Simulation summary

At the LAK on r2SCAN geometries level, an O atom (bonded to 1 In, 1 Ga and 2 Zn; 2.86 Å from the defect) at an O vacancy holding one H (charge +1; as H on metal; the missing O was bonded to 1 In, 1 Ga and 2 Zn; nearest metals Ga at 2.0 Å, Zn at 2.2 Å, Zn at 2.4 Å, In at 3.0 Å and Ga at 3.1 Å) in am-InGaZnO$_4$ (remark: such values missed their lab check; a learned potential made the glass) shows a ¹⁷O quadrupolar coupling constant C_Q of 2.85 MHz.